crystal & symmetry & case & functional & calculated excitation energy of the lowest bright exciton (using the G0W0 quasiparticle gap) [eV] \\
\hline
magnesium cadmium tantalum oxide Mg$_{3}$CdTa$_{2}$O$_{9}$ & P3c1 & gap: G0W0 & the Bethe-Salpeter equation (on r2SCAN's bands, from G0W0's gap) & 5.28 \\
K2PtCl6-type ZrRb$_{2}$Cl$_{6}$ & - & gap: G0W0 & the Bethe-Salpeter equation (on r2SCAN's bands, from G0W0's gap) & 4.97 \\
KP$_{2}$N$_{3}$F$_{2}$ & Pmn2$_{1}$ & gap: G0W0 & the Bethe-Salpeter equation (on r2SCAN's bands, from G0W0's gap) & 6.91 \\
potassium scandium oxide KScO$_{2}$ & R$\bar{3}$m & gap: G0W0 & the Bethe-Salpeter equation (on r2SCAN's bands, from G0W0's gap) & 5.95 \\
HBO$_{2}$ & P2$_{1}$2$_{1}$2$_{1}$ & gap: G0W0 & the Bethe-Salpeter equation (on r2SCAN's bands, from G0W0's gap) & 10.11 \\
rubidium beryllium oxide Rb$_{2}$Be$_{2}$O$_{3}$ & P2$_{1}$/c & gap: G0W0 & the Bethe-Salpeter equation (on r2SCAN's bands, from G0W0's gap) & 5.47 \\
VSbO$_{4}$ & Pnna & gap: G0W0 & the Bethe-Salpeter equation (on r2SCAN's bands, from G0W0's gap) & 2.78 \\
CaOHF & P2$_{1}$/m & gap: G0W0 & the Bethe-Salpeter equation (on r2SCAN's bands, from G0W0's gap) & 7.00 \\
hexagonal TiZnO$_{3}$ & - & gap: G0W0 & the Bethe-Salpeter equation (on r2SCAN's bands, from G0W0's gap) & 4.57 \\
K2NaPO4 & I-42m & gap: G0W0 & the Bethe-Salpeter equation (on r2SCAN's bands, from G0W0's gap) & 6.97 \\